1. wurtzite AlN (P63mc), Hf on Al's site next to O on N's site, charge -1, spin 1/2, about Cs symmetry, nucleus: Al with 4 N at 1.86 to 1.90 Å, 3.32 Å from the atom with the most spin, mean of 2 alike: r2SCAN on HSE06 geometries (remark: the isotropic part lacks core polarization) isotropic ²⁷Al hyperfine coupling a 28.3 MHz, axial ²⁷Al hyperfine coupling b (A∥ = a + 2b) 1.57 MHz